When TiSiN2O (space group Cm, No. 8) is calculated with PBEsol, the mean distance d_avg of the 4 nearest atoms from the Ti site is 1.926 Å.
We ran PBEsol on TiSi2O6 (space group C222) (remark: doubtful) and found that its mean distance d_avg of the 4 nearest atoms from the Ti site is 1.801 Å.
When TiSiO4 (space group C2, No. 5) is calculated with PBEsol, the mean distance d_avg of the 4 nearest atoms from the Ti site is 1.801 Å.
When the tin titanium oxide SnTi2O6 (space group C2, No. 5) is calculated with PBEsol, the mean distance d_avg of the 4 nearest atoms from the Ti site is 1.810 Å.
We ran PBEsol on TiSi3O8 (space group C2, No. 5) and found that its mean distance d_avg of the 4 nearest atoms from the Ti site is 1.799 Å.
When ordered Hf0.5Ti0.5O2 (space group P21/m, No. 11) is calculated with PBE, the mean distance d_avg of the 4 nearest atoms from the Ti site is 1.959 Å.
We ran PBE on the titanium oxide TiO2 (space group C2/c, No. 15) and found that its mean distance d_avg of the 4 nearest atoms from the Ti site is 1.820 Å.